Calculated properties

We ran GGA-PBEsol on BaSrPb2Te4 (P2/m) and found that its directional harmonic mean hole mass ⟨1/mh*⟩⁻¹ is 0.317 m_0, its GH is 20.78 GPa, its polycrystalline Young's modulus (Hill) is 52.87 GPa, its Poisson's ratio (Voigt–Reuss–Hill average) is 0.272 and its longitudinal sound speed in the polycrystalline material is 3.179 km s⁻¹.

When Rb2GeBr2I2 (I4/mmm) is calculated with WC, the directional harmonic mean hole mass ⟨1/mh*⟩⁻¹ is 0.139 m_0, the stiffness matrix element C11 is 47.37 GPa, the stiffness matrix element C12 is 8.22 GPa, the stiffness matrix element C13 is 6.93 GPa and the stiffness matrix element C33 is 34.10 GPa.